With PBEsol on HSE06 geometries, we obtain for substitutional chlorine in diamond cubic Si (charge +2, spin 1/2, about C2v symmetry, nucleus: Si with 4 Si at 2.35 to 2.36 Å, 5.68 Å from the atom with the most spin, mean of 2 alike) (remark: another electronic state than HSE06's; the isotropic part lacks core polarization) an isotropic ²⁹Si hyperfine coupling a of -1.83 MHz and an axial ²⁹Si hyperfine coupling b (A∥ = a + 2b) of 0.33 MHz.